DFT results

When CsTlCl3 [Fm-3m, no. 225] (+2% uniaxial deformation along [110], cell otherwise fixed) is calculated with DFT-LDA (remark: doubtful), the mean electron mass is 0.30 m_e.